Calculations on hexagonal LaAgAs [P6̄m2] with SevenNet-0 (machine-learned potential) yield a formation energy of -0.91 eV/atom. With SevenNet-l3i5 (machine-learned potential), we obtain for tetragonal Cs₂SrPbBi₂ [P4̄m2] (remark: doubtful: it relaxed to a cell whose proportions differ from the given one's by over 8%) a formation energy of -0.57 eV/atom. With TM, we obtain for cubic ScPtP [F4̄3m] a formation energy of -0.99 eV/atom. Calculations on AlGaTe2 [Cm] with DFT-LDA (remark: doubtful: it includes the strain energy of another functional's geometry) yield a formation energy of -0.32 eV/atom.